We ran r2SCAN+rVV10 on a full inhibitor layer of 1,3-diisopropylimidazol-2-ylidene (bound by IiPr → C9H15N2* + ½ H2) on clean tungsten (110) surface (1.3 molecules per nm² in a 1.48 nm² surface cell) (remark: this method missed its lab check on layers' densities and losses) and found that its mean ΔE_rxn per molecule is -3.75 eV and its reaction energy for re-adsorption of the most weakly bound molecule is -3.65 eV. When a full inhibitor layer of butylamine (bound by BuNH2 + OH* → C4H10N* + H2O) on a-HfO2 with a surface OH coverage of 6.7 per nm² (4.2 molecules per nm² in a 1.19 nm² surface cell) is calculated with ωB97M-V//r2SCAN+rVV10 (remark: r2SCAN+rVV10 missed its lab check on layers' densities and losses; one patch of a glass that a learned potential made; the full layer is unfavourable at 200 °C and 100 Pa), the mean ΔE_rxn per molecule is 0.29 eV and the reaction energy for re-adsorption of the most weakly bound molecule is 0.27 eV.